crystal & space group & system & functional & remark & result \\
\hline
AgCr$_{2}$S$_{4}$(0 0 1) slab & C2/m, monoclinic & thickness t = 15.8 Å & PET-OMat-S (machine-learned potential) & - & surface energy γ 0.71 J/m2 \\
Hf2CuZn6 & P-3m1 & (10-10) surface, 9.2 Å film & HSE & - & vacuum work function 3.89 eV \\
Ni3Ti-type Pt$_{3}$Ti & - & Lu$_{Ti}$ (site 2 of 2), site fraction 1/8 & HSE & - & near-Fermi-level density of states (DOS, window half-width ≈ 0.4 eV) 0.301 states/eV per atom \\
Al$_{2}$C$_{2}$Nb$_{3}$W & P3m1, trigonal & N$_{i}^{0}$, 32-atom simulation cell, with respect to the elemental phases & r2SCAN+rVV10 & doubtful: it includes the strain energy of another functional's geometry & formation energy -1.60 eV \\
CaMgPd(0 1 0) slab & Pnma, orthorhombic & thickness t = 8.6 Å & PET-OMAD-S (machine-learned potential) & - & surface energy γ 0.86 J/m2 \\
rhombohedral Bi2Se3 & R-3m & Co substituting for Bi, 1 in 14 & HSE & doubtful: it includes the strain energy of another functional's geometry & substitution energy 1.17 eV \\
AlAs$_{2}$In$_{3}$Sb$_{2}$ & R3m, rhombohedral & - & r²SCAN & - & lattice constant a 4.402 Å; cell length c 43.36 Å \\
PdRh$_{2}$ & P-3m1, trigonal & - & WC & - & calculated energy gap 0.00 eV \\